Computed values

| Crystal | Space group | System | Theory | Remark | Average volume per atom [Å^3/atom] |
|---|---|---|---|---|---|
| Ta2Li | P21/m | at 15 GPa | CHGNet 0.3.0 (machine-learned potential) | doubtful: it relaxed to a cell whose proportions differ from the given one's by over 8% | 15.4 |
| CdZn3Se2Te2 | Cm | biaxial ε_∥ = +3.6%, (001) plane | r²SCAN | - | 28.0 |